Simulation summary

formula; case; method; remark; isotropic ¹¹⁵In hyperfine coupling [MHz]; principal ¹¹⁵In hyperfine value (smallest in size) [MHz]; principal ¹¹⁵In hyperfine value (middle in size) [MHz]; principal ¹¹⁵In hyperfine value (largest in size) [MHz]
amorphous InGaZnO4 quenched at 270 K/ps; "In atom (neighbours O at 2.04, 2.08, 2.09, 2.12 and 2.21 Å; nearest metal Zn at 2.92 Å; 3.35 Å from the defect) at interstitial H (charge 0; as H on metal; nearest metals Zn at 1.7 Å, Ga at 2.4 Å, Zn at 2.5 Å, Ga at 2.8 Å and In at 3.0 Å)"; HSE06 on r2SCAN geometries; "a learned potential made the glass; the structure isn't a minimum in HSE06; this method's Ga and In couplings were 30 to 70% too small in two measured radicals; the isotropic part lacks core polarization; this form is never the stable one in HSE06"; -44.4; -42.4; -44.8; -45.9